Ca₂TiGeO₆ (I4/m, no. 87); r2SCAN meta-GGA (remark: doubtful: the cell and its end members may not have kept one structure); energy of mixing from CaTiO3 and CaGeO3 in the I4/mcm structure -22.79 meV/atom